Computed values

crystal, symmetry, theory, strongest infrared line [cm-1], strongest infrared line's intensity [km/mol], total infrared intensity [km/mol], highest polar longitudinal frequency [cm-1]
ScVO2(SeO3)2, P21/c, DFT-r2SCAN, 613, 1581, 11361, 990